First-principles data

HSE run on CaSc2ThO6 (Pmn2_1) finished: calculated minimum vertical gap between the valence and conduction bands = 5.94 eV
HSE run on Tb2O3 (P-3m1) (remark: 4f levels left out) finished: calculated minimum vertical gap between the valence and conduction bands = 6.14 eV [expt.: Tb2O3 (Ia-3): band gap 3.8 eV]